Calculated properties

* PtGeS$_{4}$ in C2/m, monoclinic: r2SCAN+rVV10 rms displacement along one axis at 298 K (Pt) 0.066 Å, rms displacement along one axis at 298 K (Ge) 0.082 Å, rms displacement along one axis at 298 K (S) 0.081 Å